Calculated properties

crystal, symmetry, case, functional, result
TaMoO4, Cmmm, -, r2SCAN+U, net magnetization 0.00 μB/atom
Tl2CuVSe4, P2/c, -, r2SCAN, clamped-ion permittivity ε_∞ computed with the r2SCAN functional 9.12
Li6Ba8Mg2NF23, Immm, -, HSE06, calculated E_g (with SOC) 3.84 eV
MgZnBeTe3, P1, -, HSEsol, cell volume per atom 27.3 Å³ per atom
Hf5Ni21Pt5Te10, I4, -, r2SCAN, mean specific surface energy of the Wulff polyhedron 0.34 J/m^2; area fraction of the dominant facet family in the Wulff shape 84 %; flatness of the Wulff construction 9.5; equilibrium crystal shape (ECS) elongation 1; ECS sphericity 0.45
WCoRu2, Cmcm, -, r2SCAN, shear elastic modulus 165 GPa; E-modulus 417 GPa
PbCu7W8O32, C2, -, HSE06, E_f -1.65 eV/atom
Mg10Sb2Te7(11-23) surface, R-3m, -, r2SCAN+rVV10, surface formation energy 0.62 J/m^2
Cd2GeSiAs4, I-4, (102) surface, r2SCAN+rVV10, surface formation energy 0.76 J/m^2
Co3Ni4ZnGa4, P-3m1, -, r2SCAN, E_f -0.25 eV/atom
Cs2Pb2O3, Pnma, -, HSE06, calculated smallest direct gap 3.39 eV; calculated E_g (with SOC) 3.31 eV; density 5.89 g/cm3; signed distance to the hull of all other phases (positive above) -51 meV/atom
Mg2CdS3(131) surface, C2/m, -, r2SCAN, surface formation energy 0.45 J/m^2